crystal, symmetry, method, mean separation ⟨d⟩ between titanium and its 3 closest neighbors [angstrom], mean separation ⟨d⟩ between hafnium and its 3 closest neighbors [angstrom]
Hf3Ti3Mo2N4, C2, r²SCAN, 2.111, 2.173